[LAK on r2SCAN geometries] amorphous InGaZnO4 (cooled at 3 K/ps), O atom (bonded to 3 In and 1 Ga at 1.80 to 2.38 Å), defect-free, quenched sample 3 (remark: such values missed their lab check; a learned potential made the glass): ¹⁷O QCC (C_Q) = -3.07 MHz
[DFT-r2SCAN] amorphous Ga-Zn oxide (Ga:Zn = 5:1), O atom (bonded to 3 Ga and 1 Zn; 3.31 Å from the defect) at an O vacancy holding one H (charge -1; as H on metal; the missing O was bonded to 2 Ga and 1 Zn; nearest metals Ga at 1.2 Å, Ga at 1.8 Å, Zn at 2.5 Å, Ga at 3.3 Å and Ga at 3.3 Å) (remark: such values missed their lab check; a learned potential made the glass; metals trap two of the electrons, and in HSE06 such forms are almost never as stable as charge +1): ¹⁷O QCC (C_Q) = 2.79 MHz, EFG asymmetry parameter η = 0.74
[LAK on r2SCAN geometries] a-InGaO (In:Ga = 3:1), O atom (bonded to 3 In; 2.04 Å from the defect) at interstitial H (charge -1; as a hydroxyl; nearest metals In at 2.6 Å, In at 2.7 Å, In at 2.8 Å, In at 2.9 Å and In at 3.1 Å) (remark: such values missed their lab check; a learned potential made the glass; it may ionize in a larger cell; metals trap two of the electrons, and in HSE06 such forms are almost never as stable as charge +1): ¹⁷O QCC (C_Q) = 3.46 MHz
[LAK on r2SCAN geometries] amorphous In-Ga-Zn oxide (In:Ga:Zn = 4:2:3), O atom (bonded to 2 In and 1 Zn; 3.39 Å from the defect) at interstitial H (charge -1; as H on metal; nearest metals In at 2.0 Å, In at 2.0 Å, In at 2.3 Å, Zn at 3.0 Å and Zn at 3.0 Å) (remark: such values missed their lab check; a learned potential made the glass; usually not the lowest form at this charge; includes a lasting rearrangement of the glass): ¹⁷O QCC (C_Q) = 5.37 MHz
[HSE06 on r2SCAN geometries] amorphous phase of In-Ga-Zn-O with 1:4:1 cation stoichiometry, O atom (bonded to 2 In and 1 Ga; 2.80 Å from the defect) at an O vacancy holding one H (charge -1; as H on metal; the missing O was bonded to 1 In and 2 Ga; nearest metals Ga at 1.4 Å, In at 1.9 Å, Ga at 2.1 Å, In at 3.4 Å and Ga at 3.5 Å) (remark: such values missed their lab check; a learned potential made the glass; metals trap two of the electrons, and in HSE06 such forms are almost never as stable as charge +1): ¹⁷O QCC (C_Q) = 4.73 MHz
[DFT-r2SCAN] amorphous phase of In-Ga-Zn-O with 5:1:3 cation stoichiometry, O atom (bonded to 3 In and 1 Zn; 3.80 Å from the defect) at an O vacancy holding two H (charge +2; as one H on metal and a hydroxyl; the missing O was bonded to 2 In and 1 Zn; nearest metals In at 2.0 Å, In at 2.1 Å, Zn at 2.3 Å, In at 3.2 Å and Zn at 3.3 Å) (remark: such values missed their lab check; a learned potential made the glass): ¹⁷O QCC (C_Q) = -2.38 MHz, EFG asymmetry parameter η = 0.64
[LAK on r2SCAN geometries] amorphous In-Zn oxide (In:Zn = 1:3), O atom (bonded to 1 In and 3 Zn; 2.82 Å from the defect) at an O vacancy (charge 0; the missing O was bonded to 1 In and 3 Zn; nearest metals Zn at 1.7 Å, In at 1.9 Å, Zn at 1.9 Å, Zn at 2.2 Å and Zn at 3.0 Å) (remark: such values missed their lab check; a learned potential made the glass; it may ionize in a larger cell): ¹⁷O QCC (C_Q) = 2.95 MHz
[LAK on r2SCAN geometries] a-InZnO (In:Zn = 1:1), O atom (bonded to 3 In and 1 Zn; 3.32 Å from the defect) at an O vacancy (charge +2; the missing O was bonded to 3 In and 2 Zn; nearest metals In at 2.0 Å, In at 2.4 Å, Zn at 2.5 Å, Zn at 2.7 Å and In at 2.7 Å) (remark: such values missed their lab check; a learned potential made the glass; the sign means little, as η is near 1): ¹⁷O QCC (C_Q) = -3.43 MHz
[LAK on r2SCAN geometries] amorphous In-Ga-Zn oxide (In:Ga:Zn = 3:1:2), O atom (bonded to 1 In and 2 Ga; 3.94 Å from the defect) at interstitial H (charge -1; as H on metal; nearest metals In at 1.7 Å, Ga at 1.9 Å, Zn at 2.9 Å, Ga at 3.0 Å and Ga at 3.2 Å) (remark: such values missed their lab check; a learned potential made the glass; usually not the lowest form at this charge): ¹⁷O QCC (C_Q) = 4.45 MHz
[LAK on r2SCAN geometries] amorphous In-Ga oxide (In:Ga = 1:1), O atom (of a hydroxyl; neighbours Ga at 1.92 Å (which has 5 O), In at 2.21 Å (4 O), In at 2.65 Å (7 O); H at 1.013 Å; 1.01 Å from the defect) at interstitial H (charge -1; as a hydroxyl; nearest metals Ga at 2.3 Å, In at 2.5 Å, In at 2.7 Å, In at 2.7 Å and In at 2.9 Å) (remark: such values missed their lab check; a learned potential made the glass; metals trap two of the electrons, and in HSE06 such forms are almost never as stable as charge +1; the sign means little, as η is near 1): ¹⁷O QCC (C_Q) = -3.64 MHz, EFG asymmetry parameter η = 0.89
[DFT-r2SCAN] amorphous phase of In-Ga-Zn-O with 10:1:1 cation stoichiometry, O atom (bonded to 3 In at 2.06 to 2.13 Å), defect-free, melt-quenched sample 1 (remark: such values missed their lab check; a learned potential made the glass): ¹⁷O QCC (C_Q) = 4.36 MHz, EFG asymmetry parameter η = 0.35
[DFT-r2SCAN] amorphous phase of In-Ga-Zn-O with 5:1:6 cation stoichiometry, O atom (bonded to 1 In, 2 Ga and 1 Zn; 3.04 Å from the defect) at an O vacancy (charge 0; the missing O was bonded to 1 In, 1 Ga and 1 Zn; nearest metals Ga at 1.5 Å, Zn at 1.7 Å, In at 2.4 Å, Zn at 3.2 Å and In at 3.7 Å) (remark: such values missed their lab check; a learned potential made the glass): ¹⁷O QCC (C_Q) = -2.49 MHz, EFG asymmetry parameter η = 0.89
[HSE06 on r2SCAN geometries] Ga₂O₃ in the amorphous phase, O atom (bonded to 3 Ga; 2.26 Å from the defect) at interstitial H (charge +1; as a hydroxyl; nearest metals Ga at 2.3 Å, Ga at 2.3 Å, Ga at 2.8 Å, Ga at 2.8 Å and Ga at 3.2 Å) (remark: such values missed their lab check; a learned potential made the glass): ¹⁷O QCC (C_Q) = 3.81 MHz
[HSE06 on r2SCAN geometries] a-InGaO (In:Ga = 1:2), O atom (bonded to 1 In and 2 Ga; 2.89 Å from the defect) at an O vacancy (charge 0; the missing O was bonded to 4 Ga; nearest metals Ga at 1.8 Å, Ga at 2.1 Å, Ga at 2.3 Å, Ga at 2.3 Å and Ga at 3.2 Å) (remark: such values missed their lab check; a learned potential made the glass): ¹⁷O QCC (C_Q) = 6.34 MHz
[DFT-r2SCAN] amorphous phase of In-Ga-Zn-O with 1:3:6 cation stoichiometry, O atom (bonded to 2 In and 2 Zn; to 2 In and 1 Zn without the defect; 3.08 Å from the defect) at interstitial H (charge +1; as a hydroxyl; nearest metals Zn at 2.5 Å, In at 2.5 Å, Zn at 2.8 Å, In at 2.8 Å and Zn at 2.8 Å) (remark: such values missed their lab check; a learned potential made the glass): ¹⁷O QCC (C_Q) = -3.56 MHz, EFG asymmetry parameter η = 0.53
[DFT-r2SCAN] a-InGaO (In:Ga = 2:1), O atom (bonded to 3 In and 1 Ga; 3.51 Å from the defect) at an O vacancy holding one H (charge +1; as H on metal; the missing O was bonded to 1 In and 2 Ga; nearest metals Ga at 2.1 Å, Ga at 2.5 Å, In at 3.1 Å, Ga at 3.2 Å and Ga at 3.6 Å) (remark: such values missed their lab check; a learned potential made the glass): ¹⁷O QCC (C_Q) = 3.27 MHz, EFG asymmetry parameter η = 0.60